Calculated properties

crystal & symmetry & functional & shear modulus [GPa] & Young's modulus [GPa] \\
\hline
Ti$_8$CN$_2$ & C2/m & r2SCAN & 96 & 241 \\